Computed values

## Wulff-shaped particle of α-PbO2-type (Pbcn) GeO2, in H2O at Δμ = -1.0 eV (reference: free H2O molecule at 0 K), bulk-plus-surface energy model only
one-shot HSE06 on r2SCAN+rVV10 orbitals and geometries results
remark: the same calculation in r2SCAN+rVV10 missed its lab check; rough under about 2 nm
equivalent sphere diameter below which it is more stable than the rutile (P42/mnm) phase (at that phase's density): 1.7 nm